Computed values

r2SCAN meta-GGA gives NbVO4 (I-4m2) an electronic density of states near the Fermi level (within about 0.2 eV) of 0.246 states/eV per atom, a spin polarisation in the vicinity of the Fermi level of 82.20 % and a maximum local spin moment of 1.805 Bohr magnetons.
DFT-LDA predicts that Ga3AsSb2 (P3m1) (under biaxial strain of +3% in the (0001) plane) has an electronic density of states near the Fermi level (within about 0.2 eV) of 0.046 states/eV per atom, an energy relative to the unstrained structure of 17.60 meV/atom and an average in-plane stress (tensile positive) of 3.550 GPa.
DFT (PBEsol) predicts that CoTi (Pm-3m) (under biaxial strain of -1.5% in the (001) plane) (remark: not the ground state; doubtful) has an electronic density of states near the Fermi level (within about 0.2 eV) of 1.166 states/eV per atom.
DFT (PBEsol) gives CuNi (C2/m) an electronic density of states near the Fermi level (within about 0.2 eV) of 1.074 states/eV per atom, an average Fermi velocity of 2.355 10⁵ m/s, a spin polarisation in the vicinity of the Fermi level of -26.69 % and a maximum local spin moment of 0.126 Bohr magnetons.
LDA+SOC predicts that purple gold (AuAl2) has an electronic density of states near the Fermi level (within about 0.2 eV) of 0.295 states/eV per atom and an average Fermi velocity of 10.33 10⁵ m/s.
r2SCAN meta-GGA gives Nb2CaSrO6 (P4/mmm) an electronic density of states near the Fermi level (within about 0.2 eV) of 0.238 states/eV per atom.
DFT (PBE) predicts that zirconium(III) nitride (Fm-3m) (keeping the NbN lattice) has an electronic density of states near the Fermi level (within about 0.2 eV) of 0.298 states/eV per atom and an average Fermi velocity of 11.04 10⁵ m/s.
DFT-LDA gives AgGeF6 (P-1) (remark: doubtful) an electronic density of states near the Fermi level (within about 0.2 eV) of 1.050 states/eV per atom, a polycrystalline shear modulus in the Voigt-Reuss-Hill approximation of 11.02 GPa, a Young's modulus E in the Hill approximation of 31.06 GPa, a Poisson's ratio (Voigt–Reuss–Hill average) of 0.409, a longitudinal sound speed in the polycrystalline material of 3.698 km/s and a S-wave velocity of the polycrystalline material of 1.451 km/s.
DFT (PBEsol) predicts that PbNbCSn (P3m1) (keeping the PbTiCSn lattice) has an electronic density of states near the Fermi level (within about 0.2 eV) of 0.743 states/eV per atom.
DFT (PBEsol) predicts that cubic lanthanum cobaltate (Pm-3m) (10 GPa) has an electronic density of states near the Fermi level (within about 0.2 eV) of 0.795 states/eV per atom and a spin polarisation in the vicinity of the Fermi level of -79.45 %.
DFT (PBEsol) gives VCuCsN2 (P-4m2) (keeping the RbCuVN2 lattice) an electronic density of states near the Fermi level (within about 0.2 eV) of 0.489 states/eV per atom and a spin polarisation in the vicinity of the Fermi level of 1.37 %.
DFT (PBE) gives VTiSi4 (Amm2) (+1.5% uniaxial strain parallel to [001]) an electronic density of states near the Fermi level (within about 0.2 eV) of 0.534 states/eV per atom, an energy relative to the unstrained structure of 1.204 meV/atom and a uniaxial stress σ (positive in tension) of 2.086 GPa.
DFT (PBE) predicts that In2NaSr (Fm-3m) has an electronic density of states near the Fermi level (within about 0.2 eV) of 0.534 states/eV per atom and an average Fermi velocity of 7.929 10⁵ m/s.
DFT (PBEsol) gives Mn2CuAgAs2 (P-4m2) (keeping the AgCuMn2P2 lattice) an electronic density of states near the Fermi level (within about 0.2 eV) of 0.345 states/eV per atom and a maximum local spin moment of 2.803 Bohr magnetons.
r2SCAN meta-GGA predicts that Hg2CaSb2 (I4/mmm) (2 GPa) has an electronic density of states near the Fermi level (within about 0.2 eV) of 0.460 states/eV per atom.
DFT (PBEsol) gives ordered W0.5Mo0.5 (Cmmm) (under biaxial strain of -4.5% in the (001) plane) an electronic density of states near the Fermi level (within about 0.2 eV) of 0.550 states/eV per atom, an average Fermi velocity of 8.008 10⁵ m/s, an energy relative to the unstrained structure of 119.4 meV/atom and an average in-plane stress (tensile positive) of -29.12 GPa.